DFT results

SnNi4Zr [F-43m], one nickel and one tin atom with their lattice sites swapped, charge: 0; r2SCAN; energy to exchange two nearby atoms: 0.84 eV
ordered TiGe0.25Si1.75 [P-1], one germanium and one silicon atom with their lattice sites swapped, charge: 0; r2SCAN; energy to exchange two nearby atoms: -0.01 eV
Ga3ZnLa4 [I4/mmm], one gallium and one zinc atom with their lattice sites swapped, charge: 0; r2SCAN; energy to exchange two nearby atoms: 0.01 eV
GaYBa2S5 [P-1], one barium and one yttrium atom with their lattice sites swapped, charge: 0; r2SCAN+rVV10; energy to exchange two nearby atoms: 1.68 eV
Ti2GeSi [Amm2], Ge and Si on each other's sites, charge: 0; r2SCAN; energy to exchange two nearby atoms: -0.04 eV
Fe2AlSi [P4/mmm], Al and Si on each other's sites, charge: 0; r2SCAN; energy to exchange two nearby atoms: 0.11 eV
ordered Hf0.5Zr0.5O2 [P21], one hafnium and one zirconium atom with their lattice sites swapped, charge: 0; r2SCAN; energy to exchange two nearby atoms: 0.00 eV
AuLa2P2O [C2/m], one gold and one lanthanum atom with their lattice sites swapped, charge: 0; r2SCAN (remark: ends as another defect, in which an exchanged atom lies far from the site that it was given); energy to exchange two nearby atoms: 3.46 eV
ZnSiSb2 [I-42d], Sb and Si on each other's sites, charge: 0; r2SCAN+rVV10; energy to exchange two nearby atoms: 0.70 eV
InSiS3 [P-31m], one indium and one silicon atom with their lattice sites swapped, charge: 0; r2SCAN+rVV10; energy to exchange two nearby atoms: 2.90 eV
CeHf7O16 [P1], Ce and Hf on each other's sites, charge: 0; r2SCAN; energy to exchange two nearby atoms: -0.07 eV
Co2B2O5 [P-1], one boron and one cobalt atom with their lattice sites swapped, charge: 0; r2SCAN+U (remark: ends as another defect, in which an exchanged atom lies far from the site that it was given); energy to exchange two nearby atoms: 3.09 eV
La2Mg16Ag [R3m], Ag and Mg on each other's sites, charge: 0; r2SCAN; energy to exchange two nearby atoms: -0.55 eV
Sn4Rh [P3121], one rhodium and one tin atom with their lattice sites swapped, charge: 0; r2SCAN; energy to exchange two nearby atoms: 2.19 eV
RhNb [P4/mmm], one niobium and one rhodium atom with their lattice sites swapped, charge: 0; r2SCAN; energy to exchange two nearby atoms: 1.27 eV
V6C5 [P3112], C and V on each other's sites, charge: 0; r2SCAN (remark: ends as another defect, in which an exchanged atom lies far from the site that it was given); energy to exchange two nearby atoms: 9.37 eV